Calculated properties

When the (11-20) surface of MgZnO2 (R-3m) (4.6 Å film) is calculated with LDA, the electron affinity is 4.60 eV.

We ran PBE on rock-salt LaN (Fm-3m) and found that its lattice parameter a is 5.305 Å, its density is 6.803 g/cm^3, its mean distance to the closest neighbouring atom is 2.653 Å and its mean interatomic distance between nitrogen and its 6 nearest neighbouring atoms is 2.653 Å. In experiments on it, a = 5.3 Å (NaCl type) and the density is 6.85 g/cm³ (cubic, theoretical density).

When the (100) beta-Sn-type indium monoantimonide surface (11.6 Å film) is calculated with LDA (remark: doubtful: it includes the strain energy of another functional's geometry), the specific surface energy is 0.47 J/m².

We ran PBEsol on Se substituting for Te in PtBiTe (P213) (1 in 8) and found that its near-Fermi-level density of states (DOS, window half-width ≈ 0.4 eV) is 0.452 states/eV per atom.

When the (11-20) Cs2HF surface (R-3m) (4.4 Å film) is calculated with PBE, the specific surface energy is 0.15 J/m².

When a nanosheet of ordered SnSe0.5S1.5 (P-3m1) (3 layers) is calculated with PBE+D3(BJ), the ionization energy is 6.41 eV.

We ran PBEsol on the (100) Nb2CN surface (Imm2) (4.5 Å film) and found that its near-Fermi-level density of states (DOS, window half-width ≈ 0.2 eV) is 0.801 states/eV per atom.

We ran PBEsol on MgZnSnGeO6 (R3) and found that its hole effective mass mh* harmonically averaged over directions is 2.341 m0 and its MgZnSn2O6–MgZnGe2O6 mixing energy (R3 endmembers as reference) is 8.242 meV per atom.

We ran PBEsol on aluminum at the titanium position (site 1 of 2) in ordered Hf0.25Zr0.25Ti0.5O2 (Cm) (1 in 6) and found that its total spin magnetic moment of the cell is 1 μB and its largest atomic spin magnetic moment is 0.192 μB.

When neutral interstitial magnesium in ordered Mg0.5Cd0.5Te (P3m1) (36-atom cell, from the pure elements) is calculated with PBE (remark: doubtful: it includes the strain energy of another functional's geometry), the formation enthalpy is 0.81 eV.

We ran PBE on YGaSc3InN6 (Cm) (remark: doubtful: it includes the strain energy of another functional's geometry) and found that its Y2Sc3InN6–Ga2Sc3InN6 mixing energy (Cm endmembers as reference) is 7.007 meV per atom.

When matlockite-type SrFCl is calculated with PBE+D3, the calculated energy band gap is 5.92 eV.

When the (001) MgSn2O5 surface (Cmcm) (10.2 Å film) is calculated with PBEsol, the specific surface energy is 1.74 J/m².

When a sheet of 2H-NbS2 (P63/mmc) (2 layers) is calculated with PBE+D3(BJ), the mean distance to the closest neighbouring atom is 2.467 Å, the distance between the outermost atomic planes is 9.130 Å and the average layer-to-layer distance is 5.995 Å.

When the (100) CrB-type strontium monosilicide surface (7.2 Å film) is calculated with PBE+D3, the near-Fermi-level density of states (DOS, window half-width ≈ 0.2 eV) is 0.764 states/eV per atom.

When ordered MgAl0.25In0.75PO5 (P1) is calculated with PBEsol (remark: doubtful: the cell and its end members may not have kept one structure), the MgAlPO5–MgInPO5 mixing energy (P21/c endmembers as reference) is 17.56 meV per atom.

When ordered Hf0.25Zr0.5Ti0.25O2 (C222) is calculated with MACE-MPA-0 (machine-learned potential), the V/N is 14.0 Å³ per atom.

When a neutral Sb-on-Bi antisite (site 1 of 2) in a sheet of Bi2InSbTe6 (20-atom cell) is calculated with PW91 (remark: doubtful), the ionization energy is 5.26 eV.

We ran PBEsol on MoSi3C4 (P3m1) and found that its compression modulus is 221 GPa.

When the (110) surface of rutile GeO2 (P42/mnm) (9.4 Å film) is calculated with revPBE+D3, the ionization energy is 7.45 eV.

When oxygen at the nitrogen position in Zr3CN2 (P-3m1) (1 in 8) is calculated with LDA, the near-Fermi-level density of states (DOS, window half-width ≈ 0.4 eV) is 0.304 states/eV per atom.

When the (11-20) ordered Ge0.5SiSn0.5C surface (P3m1) (5.2 Å film) is calculated with r²SCAN, the specific surface energy is 1.04 J/m².

We ran LDA on Pb substituting for Li in Li6CaCl8 (Fm-3m) (1 in 12) and found that its average distance from the dopant site to its 6 nearest neighbors is 2.979 Å and its lattice volume change on a per-atom basis is 11.44 %.

We ran PBE on the (11-20) surface of BaAg2S2 (P-3m1) (4.4 Å film) and found that its ionization energy is 3.92 eV.